Computed values

gaseous NiO, 10 Pa in 100 Pa of N2 by unimolecular rate theory on CCSD(T)//PBE0-D3(BJ) (remark: the same calculation in ωB97M-V missed its lab check on main-group rates; a large T1 diagnostic; the program warned about an electronic state; a ground state's spin is unsure) -> log k upper limit (base 10, k in s⁻¹) for total one-step unimolecular decomposition at 100 °C -46.8, log k upper limit (base 10, k in s⁻¹) for total one-step unimolecular decomposition at 200 °C -35.5, log k upper limit (base 10, k in s⁻¹) for total one-step unimolecular decomposition at 300 °C -28.1, log k upper limit (base 10, k in s⁻¹) for total one-step unimolecular decomposition at 400 °C -22.9